First-principles data

In3GaAl2Sb5P (Cm), on the lattice of In3GaAl2As5P by r2SCAN -> mean electron effective mass 0.29 electron masses
Al4CO4 (Cmc21), +1.5% uniaxial strain along [001], other dimensions held by r2SCAN -> mean electron effective mass 0.39 electron masses
SiN2 (Pa-3), -1.2% uniaxial strain along [001] by HSE06 -> mean electron effective mass 0.61 electron masses
Fr3KBr4 (Cmmm), +3% uniaxial strain along [010], other dimensions held by r2SCAN -> mean electron effective mass 0.37 electron masses
Hg2PbTe3 (Cmc21) by PBEsol (remark: doubtful) -> mean electron effective mass 0.43 electron masses
Al8P5As3 (Amm2) by LDA (remark: doubtful) -> mean electron effective mass 0.31 electron masses
Na2SiSe3 (P21/c) by PBEsol -> mean electron effective mass 0.72 electron masses
PbFCl-type BiOBr by vdW-DF-cx (remark: doubtful: it relaxed to a cell whose proportions differ from the given one's by over 8%) -> mean electron effective mass 0.43 electron masses
C4H4O2 (P21), at 1 GPa by SOGGA11 -> mean electron effective mass 2.37 electron masses
BeHgMgS3 (Imm2) by r2SCAN -> mean electron effective mass 0.24 electron masses
CdAlSbSe (R3m) by PBEsol -> mean electron effective mass 0.07 electron masses
SrPb5Te6 (C2/m), +3% biaxial strain in the (001) plane by PBEsol -> mean electron effective mass 0.18 electron masses
C10H9BrN2O (P-1) by MS-B86bl -> mean electron effective mass 3.55 electron masses
MgHg4Zn2S7 (Imm2) by PBEsol -> mean electron effective mass 0.06 electron masses
Ba2ScBiTi2O9 (Cmmm) by r2SCAN (remark: doubtful) -> mean electron effective mass 0.66 electron masses
CsSbTe2 (R3m) by rMGGAC -> mean electron effective mass 0.21 electron masses